Calculated properties

According to B2GP-PLYP-D3(BJ)//ωB97X-D3(BJ), gaseous SiMe3(dmae) (name: (2-dimethylaminoethoxy)trimethylsilane) (remark: not checked against measurements) has a VIE of 8.37 eV and an adiabatic ionization potential of 7.34 eV.

According to rev-vdW-DF2 on r2SCAN+rVV10 geometries, Al adatom on a free-standing 1T-HfSe2 monolayer with a nearest-neighbour Se divacancy across the layer, one vacancy in the top and one in the bottom face (remark: the same calculation in r2SCAN+rVV10 missed its lab check; the empty opening is metastable) has an E_ads at the most favorable site, referenced to the isolated atom, positive for binding of 2.77 eV, an energy at the penetration transition state, referenced to the free atom of -2.25 eV, an energy at the global minimum site vs. adatom on the pristine sheet of -0.39 eV and an energy relative to an adatom on the pristine sheet at the transition state for passing through of 0.13 eV.